{"formula": "a-In–Ga–Zn–O with cation ratio In:Ga:Zn = 1:1:2", "case": "Zn atom (neighbours O at 1.93, 1.95, 1.95 and 2.12 Å; H at 1.96 Å; nearest metal Zn at 2.98 Å; 1.96 Å from the defect) at interstitial H (charge 0; as H on metal; nearest metals Zn at 1.7 Å, Zn at 2.0 Å, Ga at 2.6 Å, Ga at 3.3 Å and In at 3.3 Å)", "xc": "DFT (r2SCAN)", "remark": "a learned potential made the glass; the structure isn't a minimum in HSE06; this form is never the stable one in HSE06", "spin-up minus spin-down s-electron count in the atomic PAW sphere [electrons]": -0.008, "p contribution to the atom's net spin in its projector augmented-wave (PAW) sphere [electrons]": -0.005, "d-projected spin population within the atomic PAW sphere [electrons]": 0.039}
{"formula": "a-Si3N4 surface bearing 4.3 NH2 groups and 4.3 NH groups per nm²", "case": "reaction C2F3O2* + H2O → CF3COOH + OH* at a full inhibitor layer of CF3COOH (bound by CF3COOH + NH2* → C2O2F3* + NH3; 3.4 per nm²), A = 1.16 nm² per cell", "xc": "r2SCAN+rVV10", "remark": "this method missed its lab check on layers' densities and losses; a higher saddle may lie on the way; its edge-sharing tetrahedra may be unusually reactive; one patch of a glass that a learned potential made; the slab has a lower form", "E_a from the adsorbed state [eV]": 0.69, "transition-state energy relative to the separated reactants [eV]": 0.08}
{"formula": "H2 on I-precovered Rh(111) (6.0 I/nm²)", "case": "in-plane cell area 1.01 nm²", "xc": "optB88-vdW//rev-vdW-DF2", "remark": "the same calculation in rev-vdW-DF2 missed its lab check on clean surfaces", "E_ad (negative = bound) [eV]": -0.20}
{"formula": "gas-phase reaction Sc(dmap)3 + H2O → Sc(OH)(dmap)2 + Hdmap", "case": "dmap: 1-dimethylamino-2-propoxo", "xc": "ωB97M(2)//PBE0-D3(BJ)", "remark": "not checked against measurements; the saddle lies below the separated products; the reactants first form a complex; the barrier from the reactants' complex may be much higher", "one-step barrier height in enthalpy at 298 K with respect to the free reactants [kJ mol⁻¹]": -21.0}
{"formula": "cubic BAs", "sg": "No. 216", "case": "Se-on-As substitution (Se_As), using elemental reference phases for the atomic chemical potentials", "xc": "hybrid DFT (HSE06)", "remark": "not checked against measurements", "E_form (E_F at midgap) [eV]": 1.38, "favored charge state for the Fermi level at the gap center [e]": 1, "formation energy in the +1 charge state with the Fermi level at the valence band maximum [eV]": 0.46, "formation energy in the 0 charge state with the Fermi level at the valence band maximum [eV]": 2.27}
{"formula": "HgPd", "sg": "No. 198", "case": "geometry optimized at the r²SCAN level", "xc": "PBEsol + Boltzmann transport with a constant mean free path", "remark": "the same calculation in r2SCAN missed its lab check", "n_H(295 K) from the magnitude of the mean Hall coefficient [×10²² cm⁻³]": 7.45, "carrier Hall mobility normalised to a mean free path of 1 nm at 295 K [cm²/(V s)]": 0.648}
{"formula": "a-InGaZnO4 at a low density of 5.53 g/cm³", "case": "Zn atom (bonded to 4 O; 3.72 Å from the defect) at an O vacancy (charge 0; the missing O was bonded to 1 Ga and 3 Zn; nearest metals Zn at 1.7 Å, Ga at 1.8 Å, Zn at 2.2 Å, Zn at 3.3 Å and Zn at 3.5 Å)", "xc": "HSE06 on r2SCAN geometries", "remark": "such values missed their lab check; a learned potential made the glass; the sign means little, as η is near 1", "C_Q (e²qQ/h) of ⁶⁷Zn [MHz]": 28.6}
{"formula": "atomic N/InP(110), clean surface", "case": "adsorbate surface density 0.68 × 10¹⁸ m⁻²", "xc": "HSE06-D3//r2SCAN+rVV10", "remark": "the same calculation in r2SCAN+rVV10 missed its lab check; a bond of the surface opens", "energy of adsorption, negative when adsorption is favorable [eV]": -3.13, "adsorption energy with respect to 1/2 N2(g) [eV]": 1.77}
{"formula": "interstitially incorporated Al in amorphous InGaZnO4", "case": "ε_F = E_g/2, referenced to the VBM", "xc": "r2SCAN+rVV10 on r2SCAN geometries", "remark": "not checked against measurements; a learned potential made the glass", "lowest-energy charge state [e]": 3}
{"formula": "Ti", "sg": "P63/mmc", "case": "in tension along [0001], other stresses relaxed", "xc": "DFT (r2SCAN)", "remark": "in r2SCAN the structure is unstable, or nearly so, even before it's strained", "volume change at 30% tensile strain [%]": 12.2, "volume change at 32.5% tensile strain [%]": 13.7, "volume change at 35% tensile strain [%]": 15.5, "volume change at 37.5% tensile strain [%]": 17.1, "volume change at 40% tensile strain [%]": 19.1, "volume change at 42.5% tensile strain [%]": 20.8}
{"formula": "Ru substituted at the Zr position in non-crystalline Zr41Si11N48", "case": "site average", "xc": "PBEsol on r2SCAN geometries", "remark": "not checked against measurements; a learned potential made the glass; some hops don't start from their lowest state; some hops differ from the host atom's; sites were chosen for an easy hop of the host's atom", "dopant–vacancy pair binding energy, adjacent Zr vacancy, positive if attractive [eV]": -0.46}
{"formula": "decomposition of adsorbed (CH3)2NNH2 to adsorbed N(CH3)2 and adsorbed NH2 on the Ru(0001) surface", "xc": "r2SCAN+rVV10//rev-vdW-DF2", "remark": "not checked against measurements", "ΔE_r (each adsorbed species calculated separately) [eV]": -1.55}
{"formula": "gaseous ZrClI", "case": "name: chloroiodozirconium", "xc": "ωB97M-V//ωB97X-D3(BJ)", "remark": "not a one-electron transition, so may not be a spectrum's first strong band", "ΔE for cation relaxation from the neutral equilibrium structure [eV]": -0.24}
{"formula": "amorphous In-Ga-Zn oxide (In:Ga:Zn = 1:3:2)", "case": "Ga atom (neighbours O at 1.85, 1.88 and 1.89 Å; nearest metal Ga at 2.87 Å; 1.87 Å from the defect) with the most spin in its sphere at an O vacancy holding one H (charge 0; as H on metal; the missing O was bonded to 3 Ga; nearest metals Ga at 1.9 Å, Ga at 1.9 Å, Ga at 2.0 Å, Ga at 3.3 Å and Ga at 3.3 Å)", "xc": "LAK on r2SCAN geometries", "remark": "not checked against measurements; a learned potential made the glass; it may ionize in a larger cell; the isotropic part lacks core polarization; this form is never the stable one in HSE06", "⁶⁹Ga Fermi-contact hyperfine constant [MHz]": 3825, "smallest-magnitude principal value of the ⁶⁹Ga hyperfine tensor [MHz]": 3741, "principal ⁶⁹Ga HFCC (middle in magnitude) [MHz]": 3743, "principal ⁶⁹Ga hyperfine coupling constant of largest magnitude [MHz]": 3992}
{"formula": "Zn3Y", "sg": "No. 62", "case": "r²SCAN meta-GGA geometry, axes labelled c, a, b from longest to shortest", "xc": "HSE06 + Boltzmann transport with a constant mean free path", "remark": "the same calculation in r2SCAN missed its lab check", "n_H(295 K) from the magnitude of the mean Hall coefficient [×10²² cm⁻³]": 2.17, "carrier Hall mobility normalised to a mean free path of 1 nm at 295 K [cm²/(V s)]": 1.63}
{"formula": "clean monoclinic ZrO2(-111) slab", "case": "surface Zr atom (bonded to 6 O, and to Cl of the adsorbate; 1.4 Å below the adsorbate-free surface's top heavy atom; one of 4 alike) beside intact adsorbed HfCl4, adsorbed at a surface density of 0.75 × 10¹⁴ per cm²", "xc": "r2SCAN+rVV10", "remark": "partly dissociated, with a bond stretched by over 18%", "length of the shortest zirconium–oxygen bond [Å]": 2.10, "max. Zr-O bond distance [Å]": 2.20, "zirconium–chlorine bond distance to the adsorbate [Å]": 2.75}